Computed values

α-cristobalite SiO2(101) with 4.9 single silanols per nm², reaction O-H* + Zr(NMe2)4 → O-Zr(NMe2)3* + HNMe2 (first ligand exchange), 1.63 nm² cell by HSE06-D3(BJ)//r2SCAN+rVV10 (remark: not checked against measurements) => pre-reaction adsorption energy, negative when bound -1.15 eV, energy of the separated products relative to the separated reactants -1.78 eV, best-site reaction energy including product desorption, from separated reactants to separated products (best of the sites found) -1.94 eV, pre-desorption reaction energy, from separated reactants to adsorbed products -2.61 eV, E_des of the gaseous product 0.83 eV
Si(100) 2×1 with both atoms of every dimer bearing one H, etch step (*Si)SiCl3 + HCl(g) → *SiH + SiCl4(g) (HCl breaking the last Si-Si back bond; once the site has reacted with 2 HCl), simulation cell with a 1.18 nm² cross-section parallel to the surface by HSE06-D3(BJ)//r2SCAN+rVV10 (remark: not checked against measurements) => binding energy of the reactant on the surface before reaction (negative if bound) -0.20 eV